Computed values

| compound | symmetry | case | method | remark | calculated min. direct gap [eV] | experimental value |
|---|---|---|---|---|---|---|
| Ba2TiPbO6 | P4/mmm | - | PBEsol | doubtful: the gap is so narrow that the bands may be crossed or inverted | 0.367 | - |
| Si4Ge3Sn | R3m | - | SCAN | - | 0.361 | - |
| cubic diamond (carbon) | - | ε_biax = +1.5% in the (111) plane, all other strains zero | PBEsol | - | 5.328 | unstrained C (diamond, Fd-3m): smallest direct gap = 7.02 eV (single crystal, 295 K, type IIb, optical) |
| In4Te2SeS | Cm | (100) in-plane biaxial strain of -0.75% | PBE | - | 0.571 | - |